First-principles data

Compound  System  Functional  Remark  Result
gaseous Ga(NH2)(NHtBu)2  name: amidobis(tert-butylamido)gallium  binary-encounter-Bethe (BEB) theory on Hartree-Fock orbitals with an ωB97M-V threshold  this method missed its lab check  peak total electron-impact ionization cross section 30.5 Å²
gaseous MoMeCl4  name: tetrachloro(methyl)molybdenum  binary-encounter-Bethe (BEB) theory on G0W0 levels//ωB97X-D3(BJ)  not checked against measurements  peak total electron-impact ionization cross section 22.1 Å²; electron energy at the peak of the ionization cross section 69 eV
gaseous SiF4(NMe3)  name: tetrafluoro(trimethylamine)silicon  binary-encounter-Bethe (BEB) theory on G0W0 levels//ωB97X-D3(BJ)  this method missed its lab check  peak total electron-impact ionization cross section 17.2 Å²
gaseous Mg(EtCp)(OH)  name: (ethylcyclopentadienyl)(hydroxo)magnesium  binary-encounter-Bethe (BEB) theory on Hartree-Fock orbitals with an ωB97M-V threshold  this method missed its lab check  peak total electron-impact ionization cross section 19.8 Å²